## LaCo2Ge in R-3m, (11-20) surface, 6.1 Å film
PBE results
density of states within about 0.2 eV of the Fermi level: 0.803 states/eV per atom

## Pd4S in P-421c, (100) surface plane, t_film = 7.7 Å
r²SCAN results
density of states within about 0.2 eV of the Fermi level: 0.601 states/eV per atom

## rocksalt InP in Fm-3m, (001) surface plane, t_film = 8.2 Å
PBE results
density of states within about 0.2 eV of the Fermi level: 0.606 states/eV per atom

## Ga2NP in P3m1
optB88-vdW results
density of states within about 0.2 eV of the Fermi level: 0.087 states/eV per atom

## NbMoCr2N2 in P4mm, (110) surface plane, t_film = 8.5 Å
PBEsol results
remark: doubtful
density of states within about 0.2 eV of the Fermi level: 0.698 states/eV per atom

## L10 PdPt in P4/mmm, (101) surface plane, t_film = 4.6 Å
PBE results
density of states within about 0.2 eV of the Fermi level: 2.183 states/eV per atom

## NbMo in Cmmm, (100) surface, 9.7 Å film
PBE results
density of states within about 0.2 eV of the Fermi level: 1.322 states/eV per atom

## TiSi in Cmmm, (010) surface plane, t_film = 16.5 Å
PBE results
density of states within about 0.2 eV of the Fermi level: 0.638 states/eV per atom